Computed values

- MoCl5 + Al(CH3)3 → Mo(CH3)Cl4 + Al(CH3)2Cl (gas-phase ligand exchange): PW6B95-D3(BJ)//ωB97X-D3(BJ) (remark: not checked against measurements) heat of reaction ΔH at 298 K -89.8 kJ/mol
- bare (0001) face of ruthenium, reaction Ru(dmpd)2 → C14H21Ru* + H* (by C-H scission; Ru(dmpd)2 = bis(2,4-dimethylpentadienyl)ruthenium) at a full inhibitor layer of aniline (bound by aniline → C6H6N* + ½ H2; 1.9 per nm²), supercell area 1.57 nm², p_gas = 10 Pa: transition-state theory on r²SCAN+rVV10 (remark: not checked against measurements; assumes that the H is carried off; with estimated vibrations) common logarithm of the net per-site reaction rate in s⁻¹ at 150 °C, competition from other reactions ignored 0.8, common logarithm of the net per-site reaction rate in s⁻¹ at 250 °C, competition from other reactions ignored 0.1, common logarithm of the net per-site reaction rate in s⁻¹ at 350 °C, competition from other reactions ignored -0.3
- O_i in low-density a-InGaZnO4 (ρ = 5.24 g/cm³), at a site where it rests at charge 0 as a peroxide ion, with O bonded to Ga at 1.99 Å, In at 2.21 Å, and O bonded to Zn at 2.07 Å, In at 2.25 Å, Zn at 2.29 Å: HISS (remark: a learned potential made the glass; not checked against measurements, and a related check on crystals missed; one site in one model; includes a lasting rearrangement of the glass) transition level (0/2−) below E_c 1.54 eV, transition level (0/2−) above E_v 1.84 eV
- gas-phase reaction RuCl3 + H2 → RuHCl2 + HCl: r²SCAN-D4//PBE0-D3(BJ) (remark: not checked against measurements; the saddle lies below the separated products; oxidative addition wasn't searched) one-step activation enthalpy at 298 K relative to the separated reactants 29.8 kJ/mol
- magnesium platinum arsenide MgPt5As (P4/mmm), relaxed using the r2SCAN functional: LAK specific Sharvin conductance, (001) plane 0.407 ×10¹⁵ S/m², specific Sharvin conductance, (100) plane 0.453 ×10¹⁵ S/m², specific Sharvin conductance, (110) plane 0.463 ×10¹⁵ S/m², specific Sharvin conductance, (101) plane 0.455 ×10¹⁵ S/m², specific Sharvin conductance, (111) plane 0.462 ×10¹⁵ S/m²
- tetragonal (P42/nmc) phase of Hf0.5Zr0.5O2 doped with Sr on 3.12% of cation sites, with 1.56% of the O sites vacant for charge compensation, polar-phase (111) in-plane lattice, ε_∥ = +2%, this phase in its lowest-energy epitaxial orientation, single quasirandom Zr16Hf15SrO63 supercell: DFT (PBEsol) (remark: not checked against measurements; the tetragonal cell is distorted, and is tetragonal only on average) pseudocubic short-axis length 5.099 Å, middle pseudocubic lattice parameter 5.109 Å, longest pseudocubic lattice parameter 5.215 Å
- a stack of α-In2Se3-type Ga2Se3 (fourfold side up), α-In2Se3-type Ga2Se3 (fourfold side down) and α-In2Se3-type Ga2Se3 (fourfold side up) (bottom to top) in AcBbA BcCaB CbAaC stacking, sites lettered from the bottom, anions in capitals: rev-vdW-DF2 (remark: not checked against measurements) distance between neighboring atomic planes at the interface of layers 1 and 2 from the bottom 3.214 Å, distance between neighboring atomic planes at the interface of layers 2 and 3 from the bottom 3.090 Å
- gas-phase reaction [ZnH(vinyl)]2 → 2 ZnH(vinyl): a collision-limit estimate on PBE0-D3(BJ) (remark: not checked against measurements; at the collision or kT/h limit) log10(k∞,max/s⁻¹) at 200 °C 13.0
- α-quartz SiO2(10-10) with 7.6 vicinal silanols per nm², etch step (*O)3SiF + HF(g) + H2O(g) → (*O)2SiF2 + *OH + H2O(g) (HF breaking the Si-O back bond, with H2O as the proton's relay), 1.31 nm² slab cell: r²SCAN+rVV10 (remark: the reference surface relaxed to a lower form) zero-point energy contribution to the activation energy from the adsorbed state -0.04 eV, zero-point correction to the apparent activation barrier, measured from the separated reactants 0.16 eV, zero-point contribution to E_coads of both molecules before reaction 0.20 eV, zero-point energy correction to the reaction energy, from separated reactants to separated products 0.10 eV
- hexagonal gallium nitride, interstitial Rh, lowest-energy configuration for each charge state: DFT (r2SCAN) (remark: not checked against measurements) V_rel (q = 0) 20.6 Å3, strain derivative of the formation energy in charge state 0 under tensile biaxial strain in the (001) plane -393 meV/%, rate of change of the formation energy with uniaxial-stress tensile strain along [100], q = 0, lowest value over orientations -158 meV/%, highest slope of formation energy vs. tensile strain among defect orientations, uniaxial stress along [100], charge 0 -114 meV/%
- free-standing HfO2 slab (parent phase: polar orthorhombic Pca21, orientation: (001), cation layers: 6), polar axis c, 1×2 cell, with 2 × (OH⁻ added on the positive face and H⁺ added on the negative face), doped with 1 La for Hf and 1 F for O per 52 Å² cell, dopants in the outermost cation layer at the polarization's positive face: r²SCAN+rVV10 (remark: this method missed its lab check) E_seg vs. slab center (negative favors segregation) -1.595 eV per La
- HfO2(-111) (monoclinic, chlorinated surface, 9.2 Cl/nm²), reaction Hf(THF)2* + 4 Cl* → Hf vacancy + HfCl4(THF)2(g) at a top Hf atom (originally bonded to 4 O and 3 Cl), 1.31 nm² slab cell: ωB97M-V//r²SCAN+rVV10 (remark: not checked against measurements; a state may be metastable; crowded by its periodic images; includes the strain of a crowded layer; may include a rearrangement of the surface) E_des of the etch product 1.96 eV